Computed values

Crystal & Space group & Case & Theory & Remark & Result \\
\hline
AlB2-type niobium diboride & P6/mmm & neutral nitrogen interstitial defect (N$_{i}$), Nb-rich environment, 24 atoms per supercell & DFT-PBE & doubtful: it includes the strain energy of another functional's geometry & formation enthalpy 4.99 eV \\
CoNiSe$_4$ (cobalt nickel selenide) & P2/m & (110) surface plane, 8.7 Å thick film & DFT-PBEsol & - & D(E) averaged from about 0.2 eV below to about 0.2 eV above E$_F$ 0.802 states/eV per atom \\
MnP-type platinum silicide(001) & - & 6.0 Å thick film & DFT-PBEsol & doubtful: it includes the strain energy of another functional's geometry & E$_{surf}$ 1.82 J m-2 \\
YSc4N5 & C2/m & neutral N vacancy (next to 5 Sc and 1 Y), 30-atom cell & DFT (LDA) & - & theoretical largest gap near E$_F$ 0.318 eV; theoretical ε(lowest unoccupied) − ε(highest occupied) 0.000 eV \\
Mg-Cu compound Mg$_2$Cu & Fddd & (010) surface plane, 6.7 Å thick film & EAM (force field) & - & E$_{surf}$ 0.66 J m-2 \\
MgCdZn3S5 & R3m & - & DFT-PBEsol & - & electron effective mass m* 0.17 m₀ \\
Al3GaTe2SeS & P3m1 & - & PET-OMAD-S+D3(BJ) (machine-learned potential) & - & formation energy -0.44 eV/atom \\
ordered Ge$_{0.5}$Si$_{2.5}$N$_4$ & Pm & indium-for-silicon substitution (InSi) (site 4 of 5), 1/10 substitution & mBJ & - & maximum atom-resolved spin moment 0.381 μB \\